crystal; space group; functional; ΔEf [eV/atom]
Si₄Th₃; Immm, No. 71; r²SCAN; -0.68